Computed values

[r²SCAN molecular dynamics] pristine Si(100) in the p(2×2) asymmetric-dimer structure, one impact of a neutral 35 eV Ar atom, incident along the normal, aimed at a point 0.1 Å from the middle of the widest gap between the top atoms, on a line that passes 2.00 Å from Si 1.4 Å below the top and 0.10 Å from Si 2.7 Å below the top, slab at 0 K, depths below the host's highest atom, negative above it (remark: the slab is thin for this impact; one trajectory, not a mean): depth coordinate of the projectile at time 31.1 fs = 1.43 Å, depth coordinate of the projectile at time 38.8 fs = 1.74 Å, depth coordinate of the projectile at time 201.2 fs = 3.36 Å, depth coordinate of the projectile at time 369.2 fs = 1.96 Å, depth coordinate of the projectile at time 528.2 fs = -0.25 Å, depth coordinate of the projectile at time 651.2 fs = -2.76 Å
[r²SCAN molecular dynamics] W(110) with 7.1 nm⁻² of Cl added to the clean surface, one impact of a neutral 25 eV Ar atom, incident along the normal, on a line that passes 1.48 Å from Cl 1.9 Å above the top and 0.57 Å from W at the top, slab at 0 K, depths below the host's highest atom, negative above it (remark: one trajectory, not a mean): depth coordinate of the projectile at time 1.2 fs = -5.26 Å, depth coordinate of the projectile at time 7.1 fs = -4.61 Å, depth coordinate of the projectile at time 13 fs = -3.96 Å, depth coordinate of the projectile at time 19.2 fs = -3.32 Å, depth coordinate of the projectile at time 26 fs = -2.68 Å, depth coordinate of the projectile at time 34.1 fs = -2.08 Å